DFT results

An Au–B defect pair (Au_Si–B_Si) in c-Si (charge +1, spin 1/2, about C3v symmetry, nucleus: Si with 1 B at 2.06 Å and 3 Si at 2.38 to 2.39 Å, 2.06 Å from the atom with the most spin, mean of 3 alike) was studied in DFT-HSE06 (remark: sensitive to the k-mesh), where its spin-up minus spin-down electron count in the atom's Voronoi cell equals 0.014 electrons, its PAW-sphere s spin population of the atom equals -0.002 electrons, its p-orbital spin population in the atom's PAW sphere equals -0.002 electrons and its d contribution to the site's PAW-sphere spin magnetisation equals 0.007 electrons.